Computed values

formula  symmetry  case  theory  remark  result
4H-SiC  P63mc  vacancy of C, in its lowest form at each charge  HSE  not checked against measurements  transition level above valence band (+1/0) 1.76 eV; pressure coefficient of the transition level's height above the valence band (+1/0) -5 meV/GPa; pressure coefficient of the transition level's depth below the conduction band (+1/0) 8 meV/GPa
Si(110) surface covered with adsorbed hydrogen  -  reaction GeH3(g) + H* → GeH4(g) (abstraction by a radical) at a surface Si atom, slab model with a 1.25 nm² lateral cell  HSE06-D3(BJ)//r2SCAN+rVV10  not checked against measurements  adsorption energy before reaction (negative if bound) -0.29 eV; reaction energy (from the separated reactants to the separated products) -0.29 eV; reaction energy (from the separated reactants to the adsorbed products, before desorption) -0.53 eV; desorption energy of the gaseous product 0.25 eV